Computed values

Compound; Space group; System; Functional; Remark; Result
Mo1 Nb2 W1; Fm-3m; (110) face, d_slab = 9.0 Å; DFT-PBEsol; -; surface energy 2.90 J/m2
Ga2 P1 Sb1; Cm; (010) face, d_slab = 4.1 Å; DFT-PBEsol; -; surface energy 0.51 J/m2
Ag1 Al2 Cu1; P3m1; zinc-for-aluminum substitution (Zn_Al) (next to 3 Ag and 9 Al), 1 out of 18; DFT-r2SCAN; -; substitution energy E_sub 0.05 eV
Cd1 Cl6 V2; C2/m; -; r2SCAN+rVV10; not the ground state; mean atomic volume 22.7 Å³/atom
N2 Ti1 W1; P3m1; (11-20) face, d_slab = 6.1 Å; r2SCAN+D3(BJ); -; density of states within about 0.2 eV of the Fermi energy 0.478 states/eV per atom
InAl2Sb3; C2; (100) surface, 6.7 Å film; MS-PBEl; doubtful: it includes the strain energy of another functional's geometry; surface energy 0.52 J/m2
Nb1 O4 Sc1; C2/c; (010) face, d_slab = 5.2 Å; DFT-HSE06; -; "average nearest-neighbor distance 1.882 Å; film thickness (nucleus to nucleus) 4.363 Å; shortest interatomic distance 1.841 Å"
UPS; P4/nmm; (100) surface, 11.1 Å film; DFT-PBEsol; -; surface energy 1.43 J/m2